Br₆PuRb₃ (P2₁/c) / HSE06 hybrid DFT / computed smallest valence-to-conduction band separation at the same k-point 3.62 eV
Li₃NdSb₂ (P-3m1) / HSE06 hybrid DFT (remark: 4f levels left out) / computed smallest valence-to-conduction band separation at the same k-point 1.12 eV
SnF₂ (stannous fluoride) (P4₂/mnm) / r2SCAN meta-GGA / computed smallest valence-to-conduction band separation at the same k-point 3.00 eV / computed band gap including spin-orbit coupling 2.71 eV
AcF₈H₂Hg (P-1) / HSE06 hybrid DFT / computed smallest valence-to-conduction band separation at the same k-point 2.18 eV / computed band gap including spin-orbit coupling 2.03 eV
Ba2CuF6 (Cmce) / HSE06 hybrid DFT / computed smallest valence-to-conduction band separation at the same k-point 4.75 eV
CaMo₂O₈Tb (I-4) / HSE06 hybrid DFT (remark: 4f levels left out) / computed smallest valence-to-conduction band separation at the same k-point 1.59 eV
BiSe₆Tl₃Tm₂ (C2/m) / HSE06 hybrid DFT (remark: 4f levels left out) / computed smallest valence-to-conduction band separation at the same k-point 1.95 eV
NaY(CO₃)₂ (sodium yttrium carbonate) (C2/c) / HSE06 hybrid DFT / computed smallest valence-to-conduction band separation at the same k-point 6.07 eV / computed band gap including spin-orbit coupling 6.07 eV